- CsCl-type InPd: r2SCAN+rVV10 plasma frequency along a 8.07 eV, plasma frequency along b 8.07 eV, plasma frequency along c 8.07 eV, highest plasma frequency of any direction 8.07 eV
- Lu₂PSe in I4₁/amd, No. 141: r2SCAN+rVV10 plasma frequency along a 5.19 eV, plasma frequency along b 5.19 eV, plasma frequency along c 4.03 eV, highest plasma frequency of any direction 5.19 eV
- In₃BrCl₃ in Pm3̄m, No. 221: r2SCAN+rVV10 plasma frequency along a 3.33 eV, plasma frequency along b 3.33 eV, plasma frequency along c 3.33 eV, highest plasma frequency of any direction 3.33 eV
- Sn₂Ga₂Ge in I4̄, No. 82: r2SCAN+rVV10 plasma frequency along a 3.91 eV, plasma frequency along b 3.91 eV, plasma frequency along c 3.11 eV, highest plasma frequency of any direction 3.91 eV
- Zn2SnN3 in Cmc21: r2SCAN+rVV10 plasma frequency along a 2.17 eV, plasma frequency along b 2.76 eV, plasma frequency along c 3.33 eV, highest plasma frequency of any direction 3.33 eV
- Zr₂Hf₁₄C₉ in R3̄m, No. 166: DFT (r2SCAN) plasma frequency along a 2.39 eV, plasma frequency along b 2.39 eV, plasma frequency along c 1.43 eV, ratio of the middle to the lowest plasma frequency 1.7
- W₃NaTe₃ in C2/m, No. 12: r2SCAN+rVV10 plasma frequency along a 0.34 eV, plasma frequency along b 2.99 eV, plasma frequency along c 0.34 eV, highest plasma frequency 2.99 eV, ratio of the highest to the middle plasma frequency 8.0
- CuTiGe in Pnma, No. 62: r2SCAN+rVV10 plasma frequency along a 3.05 eV, plasma frequency along b 2.19 eV, plasma frequency along c 2.35 eV, highest plasma frequency of any direction 3.05 eV
- TaZnBa₂O₆ in Fm3̄m, No. 225: r2SCAN+rVV10 plasma frequency along a 2.35 eV, plasma frequency along b 2.35 eV, plasma frequency along c 2.35 eV, highest plasma frequency of any direction 2.35 eV
- SnTlO₃ in Pm3̄m, No. 221: r2SCAN+rVV10 plasma frequency along a 3.60 eV, plasma frequency along b 3.60 eV, plasma frequency along c 3.60 eV, highest plasma frequency of any direction 3.60 eV